Simulation summary

tetragonal TeO₂(110) on monoclinic Ta₂O₅(111) by r²SCAN+rVV10 => W_sep 1.19 J/m², shortest interfacial contact distance 1.93 angstrom, dipole-induced potential shift at the interface -1.34 eV
cubic CaF₂(111) on rhombohedral CaCO₃(0001) by r²SCAN+rVV10 => W_sep 0.72 J/m², shortest interfacial contact distance 2.23 angstrom, dipole-induced potential shift at the interface -0.06 eV
NaCl(110)–Hf(0001) interface by r²SCAN+rVV10 (remark: this method failed a lab check: a work of adhesion's change between two substrates) => W_sep 0.74 J/m², min(W_sep, 2γ_metal) 0.74 J/m², contact angle θ 131 deg
Lu₂CCl₂ (2L) by r²SCAN+rVV10 => work of separation W_sep 0.24 J/m², shear-mode force constant per unit area 11.8 GPa/nm, vertical gap between the layers' outermost atomic centres 3.022 angstrom
orthorhombic Cu₃Al(100) on orthorhombic Si₂N₂O(010) by r²SCAN+rVV10 (remark: this method failed a lab check: work of separation) => W_sep 2.02 J/m²
rhombohedral Bi₂GeTe₄(0001) on triclinic HfZrO₄(001) [baddeleyite (001)] by r²SCAN+rVV10 => W_sep 0.36 J/m², shortest interfacial contact distance 2.99 angstrom, dipole-induced potential shift at the interface -0.34 eV
trigonal Cs₂PtC₂(112̄0) on tetragonal RbAlF₄(001) by r²SCAN+rVV10 => W_sep 0.34 J/m², shortest interfacial contact distance 2.96 angstrom, dipole-induced potential shift at the interface 2.65 eV
hexagonal Hf(0001) on cubic YIr₂(111) by r²SCAN+rVV10 => W_sep 4.19 J/m², shortest interfacial contact distance 2.66 angstrom, ΔΦ (Hf relative to YIr₂) 1.23 eV
tetragonal Ni₃P(110) on cubic Ni(111) by r²SCAN+rVV10 => W_sep 3.50 J/m², shortest interfacial contact distance 2.26 angstrom, ΔΦ (Ni₃P relative to Ni) -0.09 eV
trigonal CaMg₂N₂(0001) on hexagonal SrTa₄O₁₁(112̄0) by r²SCAN+rVV10 => W_sep 1.99 J/m², shortest interfacial contact distance 1.88 angstrom, dipole-induced potential shift at the interface -1.74 eV
orthorhombic SrV₂O₆(001) on tetragonal AlInP₂(100) [zincblende (110)] by r²SCAN+rVV10 => W_sep 0.92 J/m², shortest interfacial contact distance 1.76 angstrom, dipole-induced potential shift at the interface -0.68 eV
hexagonal TiB₂(0001) on tetragonal MoO₂(100) by r²SCAN+rVV10 => W_sep 4.65 J/m², shortest interfacial contact distance 1.94 angstrom, ΔΦ (TiB₂ relative to MoO₂) -1.41 eV
P3121 BaZnO2(10-10) on R-3m KHoS2(0001) by r²SCAN+rVV10 => W_sep 0.90 J/m², shortest interfacial contact distance 2.39 angstrom, dipole-induced potential shift at the interface 3.04 eV
Fm-3m ScSb(100) on P63/mmc NiAs(10-10) by r²SCAN+rVV10 => W_sep 0.96 J/m², shortest interfacial contact distance 2.63 angstrom, ΔΦ (ScSb relative to NiAs) -0.82 eV
cubic K₂Se(111) on rhombohedral GaGeTe(0001) by r²SCAN+rVV10 => W_sep 0.18 J/m², shortest interfacial contact distance 3.49 angstrom, dipole-induced potential shift at the interface -0.71 eV
Pmc21 ScAlN2(110) [wurtzite (10-10)] on P21/c Ba3As14(010) by r²SCAN+rVV10 => W_sep 1.01 J/m², shortest interfacial contact distance 1.85 angstrom, dipole-induced potential shift at the interface -1.50 eV